180° (010) wall between ferroelectric domains of Pca21 orthorhombic Hf$_{0.5}$Zr$_{0.5}$O$_2$, with the tetragonal pattern reversed and the polar layers shifted by half a cell, cations ordered in planes that alternate along c by r²SCAN (remark: not checked against measurements) → cross-wall polarization change (O staying in its cation tetrahedron) 103.7 μC/cm²